DFT results

formula; symmetry; system; functional; remark; result
vulcanite (CuTe); No. 59; sheet, 2 layers; PBE+D3(BJ); -; D(E) averaged from about 0.2 eV below to about 0.2 eV above E_F 0.342 states/eV per atom
B1 TaC (001) surface; -; 8.9 Å film; DFT (PBEsol); -; D(E) averaged from about 0.2 eV below to about 0.2 eV above E_F 0.319 states/eV per atom
Ti2GaSi (010) surface; No. 26; 5.1 Å film; DFT (PBE); -; D(E) averaged from about 0.2 eV below to about 0.2 eV above E_F 1.153 states/eV per atom
TiVC2; No. 166; -; r2SCAN meta-GGA; -; "D(E) averaged from about 0.2 eV below to about 0.2 eV above E_F 0.413 states/eV per atom; mean Fermi speed 4.235 10⁵ m/s"
SrGa2H2 (11-20) surface; No. 164; 6.7 Å film; WC; doubtful; D(E) averaged from about 0.2 eV below to about 0.2 eV above E_F 0.502 states/eV per atom
Ag3In; C2/m; -; r2SCAN meta-GGA; doubtful; D(E) averaged from about 0.2 eV below to about 0.2 eV above E_F 0.275 states/eV per atom
CuAu-type NaBi; -; -; WC; -; D(E) averaged from about 0.2 eV below to about 0.2 eV above E_F 0.404 states/eV per atom
cubic ZrN (001) surface; -; 13.8 Å film; DFT (PBE); -; D(E) averaged from about 0.2 eV below to about 0.2 eV above E_F 0.295 states/eV per atom